ordered FeSe₀.₅S₁.₅ in Pm, #6 was studied in DFT-r2SCAN, where its u_rms(S) along a at 298 K equals 0.059 angstrom, its u_rms(S) along b at 298 K equals 0.059 angstrom and its rms displacement of S along c at 298 K equals 0.056 angstrom.
Holes in the valence band of Al₃Ca₃SbSi₂O₁₄ in P321, #150 was studied in r²SCAN+SOC (remark: The holes are so heavy that they may hop rather than move in bands, which the calculation assumes), where its Seebeck coefficient at 300 K and a carrier concentration of 1e+18 cm⁻³ equals 757 uV/K, its Seebeck coefficient at 300 K and a carrier concentration of 1e+19 cm⁻³ equals 559 uV/K, its Seebeck coefficient at 300 K and a carrier concentration of 1e+20 cm⁻³ equals 362 uV/K and its Seebeck coefficient at 300 K and a carrier concentration of 1e+21 cm⁻³ equals 171 uV/K.
Within r²SCAN and HSE06, CuBa₂TeO₆ in P-1, #2 is found to have a frequency of the most intense IR-active phonon of 354 cm-1, an integrated IR intensity (strongest peak) of 833 km/mol, a total infrared intensity of 6459 km/mol and a highest infrared-active longitudinal optical mode frequency of 720 cm-1.
Holes in the valence band of BaGeN₂ in Cmce, #64 was studied in r²SCAN+SOC, where its Seebeck coefficient at 900 K and a carrier concentration of 1e+18 cm⁻³ equals 778 uV/K, its Seebeck coefficient at 900 K and a carrier concentration of 1e+19 cm⁻³ equals 580 uV/K, its Seebeck coefficient at 900 K and a carrier concentration of 1e+20 cm⁻³ equals 384 uV/K and its Seebeck coefficient at 900 K and a carrier concentration of 1e+21 cm⁻³ equals 206 uV/K.
Within HSE06+SOC, electrons in SrZnO2 in P3121 is found to have a maximum power factor per unit relaxation time (PF/τ) at 300 K of 2.5 ×10¹⁰ W/(m K² s), a maximum power factor per unit relaxation time (PF/τ) at 600 K of 7.1 ×10¹⁰ W/(m K² s) and a maximum power factor per unit relaxation time (PF/τ) at 900 K of 13 ×10¹⁰ W/(m K² s).
Within HSE06+SOC, holes in the valence band of Sr₁₀P₆O₂₄S in P-3, #147 (remark: The holes are so heavy that they may hop rather than move in bands, which the calculation assumes) is found to have a Seebeck coefficient at 300 K and a carrier concentration of 1e+18 cm⁻³ of 727 uV/K, a Seebeck coefficient at 300 K and a carrier concentration of 1e+19 cm⁻³ of 528 uV/K, a Seebeck coefficient at 300 K and a carrier concentration of 1e+20 cm⁻³ of 330 uV/K and a Seebeck coefficient at 300 K and a carrier concentration of 1e+21 cm⁻³ of 128 uV/K.
Within DFT-r2SCAN, zinc-blende GaP in F-43m is found to have a mean coefficient of linear thermal expansion at 1000 K of 6.3 ×10⁻⁶ K⁻¹ and a mean coefficient of linear thermal expansion at 1300 K of 6.4 ×10⁻⁶ K⁻¹.
Within DFT-r2SCAN, iridium trifluoride in Fd-3m, #227 is found to have a mean on-site interatomic force constant (IFC) for Ir of 609 N/m and a mean on-site interatomic force constant (IFC) for F of 188 N/m.